First-principles data

crystal; space group; functional; clamped-ion permittivity ε∞ computed with the r2SCAN functional
SrCu2O2; #141; r²SCAN; 5.53
orthorhombic BaSi2; -; r²SCAN; 10.32